Calculations on Zn3InGa3 (space group P63/mmc) with r2SCAN yield an imaginary part of the dielectric constant due to interband transitions at 0.5 eV of 223, an imaginary part of the dielectric constant due to interband transitions at 0.75 eV of 104, an imaginary part of the dielectric constant due to interband transitions at 1 eV of 75, an imaginary part of the dielectric constant due to interband transitions at 1.25 eV of 78, an imaginary part of the dielectric constant due to interband transitions at 1.5 eV of 59 and an imaginary part of the dielectric constant due to interband transitions at 2 eV of 27.

Calculations on intermetallic Mg2MnNi2 (space group Immm) with r2SCAN yield an imaginary part of the dielectric constant due to interband transitions at 3 eV of 14 and an imaginary part of the dielectric constant due to interband transitions at 5 eV of 4.6.

Calculations on LaRhPt2 (space group R-3m) with r2SCAN yield an imaginary part of the dielectric constant due to interband transitions at 3 eV of 15 and an imaginary part of the dielectric constant due to interband transitions at 5 eV of 7.5.

With r2SCAN, we obtain for intermetallic Ta2RhAu (space group I4/mmm) an imaginary part of the dielectric constant due to interband transitions at 0.5 eV of 35, an imaginary part of the dielectric constant due to interband transitions at 0.75 eV of 34, an imaginary part of the dielectric constant due to interband transitions at 1 eV of 35, an imaginary part of the dielectric constant due to interband transitions at 1.25 eV of 36, an imaginary part of the dielectric constant due to interband transitions at 1.5 eV of 40 and an imaginary part of the dielectric constant due to interband transitions at 2 eV of 25.

Calculations on the zirconium titanium palladium nitride ZrTi2PdN (space group P4/mmm) with r2SCAN yield an imaginary part of the dielectric constant due to interband transitions at 3 eV of 9.9 and an imaginary part of the dielectric constant due to interband transitions at 5 eV of 7.7.

Calculations on Sc4CuS2 (space group Cmcm) with r2SCAN yield an imaginary part of the dielectric constant due to interband transitions at 0.5 eV of 45, an imaginary part of the dielectric constant due to interband transitions at 0.75 eV of 34, an imaginary part of the dielectric constant due to interband transitions at 1 eV of 31, an imaginary part of the dielectric constant due to interband transitions at 1.25 eV of 22, an imaginary part of the dielectric constant due to interband transitions at 1.5 eV of 17 and an imaginary part of the dielectric constant due to interband transitions at 2 eV of 11.

With r2SCAN, we obtain for intermetallic Ca3Pt2Ga4 (space group C2/m) an imaginary part of the dielectric constant due to interband transitions at 0.5 eV of 51, an imaginary part of the dielectric constant due to interband transitions at 0.75 eV of 33, an imaginary part of the dielectric constant due to interband transitions at 1 eV of 26, an imaginary part of the dielectric constant due to interband transitions at 1.25 eV of 25, an imaginary part of the dielectric constant due to interband transitions at 1.5 eV of 21 and an imaginary part of the dielectric constant due to interband transitions at 2 eV of 14.

Calculations on intermetallic ScPdAu6 (space group C2/m) with r2SCAN yield an imaginary part of the dielectric constant due to interband transitions at 3 eV of 15 and an imaginary part of the dielectric constant due to interband transitions at 5 eV of 6.6.

With r2SCAN, we obtain for the lanthanum copper oxide La3CuO (space group Pnma) an imaginary part of the dielectric constant due to interband transitions at 0.5 eV of 63, an imaginary part of the dielectric constant due to interband transitions at 0.75 eV of 49, an imaginary part of the dielectric constant due to interband transitions at 1 eV of 39, an imaginary part of the dielectric constant due to interband transitions at 1.25 eV of 34, an imaginary part of the dielectric constant due to interband transitions at 1.5 eV of 29 and an imaginary part of the dielectric constant due to interband transitions at 2 eV of 16.

With r2SCAN, we obtain for intermetallic Sr5In4Ga (space group P4/mmm) an imaginary part of the dielectric constant due to interband transitions at 0.5 eV of 22, an imaginary part of the dielectric constant due to interband transitions at 0.75 eV of 15, an imaginary part of the dielectric constant due to interband transitions at 1 eV of 13, an imaginary part of the dielectric constant due to interband transitions at 1.25 eV of 19, an imaginary part of the dielectric constant due to interband transitions at 1.5 eV of 17 and an imaginary part of the dielectric constant due to interband transitions at 2 eV of 8.3.

Calculations on intermetallic La2MgAg3Ga4 (space group P-4m2) with r2SCAN yield an imaginary part of the dielectric constant due to interband transitions at 0.5 eV of 56, an imaginary part of the dielectric constant due to interband transitions at 0.75 eV of 41, an imaginary part of the dielectric constant due to interband transitions at 1 eV of 27, an imaginary part of the dielectric constant due to interband transitions at 1.25 eV of 23, an imaginary part of the dielectric constant due to interband transitions at 1.5 eV of 17 and an imaginary part of the dielectric constant due to interband transitions at 2 eV of 14.

Calculations on the chromium carbide Cr23C6 (space group Fm-3m) with r2SCAN yield an imaginary part of the dielectric constant due to interband transitions at 0.5 eV of 66, an imaginary part of the dielectric constant due to interband transitions at 0.75 eV of 55, an imaginary part of the dielectric constant due to interband transitions at 1 eV of 45, an imaginary part of the dielectric constant due to interband transitions at 1.25 eV of 39, an imaginary part of the dielectric constant due to interband transitions at 1.5 eV of 34 and an imaginary part of the dielectric constant due to interband transitions at 2 eV of 30.

With r2SCAN, we obtain for the sodium gallium arsenide Na2GaAs2 (space group C2/m) an imaginary part of the dielectric constant due to interband transitions at 3 eV of 11 and an imaginary part of the dielectric constant due to interband transitions at 5 eV of 9.0.

With r2SCAN, we obtain for TaPt9In2 (space group P4/mmm) an imaginary part of the dielectric constant due to interband transitions at 0.5 eV of 22, an imaginary part of the dielectric constant due to interband transitions at 0.75 eV of 31, an imaginary part of the dielectric constant due to interband transitions at 1 eV of 33, an imaginary part of the dielectric constant due to interband transitions at 1.25 eV of 33, an imaginary part of the dielectric constant due to interband transitions at 1.5 eV of 40 and an imaginary part of the dielectric constant due to interband transitions at 2 eV of 40.

Calculations on intermetallic Pt3CuAl (space group Cmcm) with r2SCAN yield an imaginary part of the dielectric constant due to interband transitions at 0.5 eV of 71, an imaginary part of the dielectric constant due to interband transitions at 0.75 eV of 42, an imaginary part of the dielectric constant due to interband transitions at 1 eV of 32, an imaginary part of the dielectric constant due to interband transitions at 1.25 eV of 26, an imaginary part of the dielectric constant due to interband transitions at 1.5 eV of 22 and an imaginary part of the dielectric constant due to interband transitions at 2 eV of 16.

With r2SCAN, we obtain for Ag3In8Ga (space group Pm-3m) an imaginary part of the dielectric constant due to interband transitions at 3 eV of 5.9 and an imaginary part of the dielectric constant due to interband transitions at 5 eV of 2.2.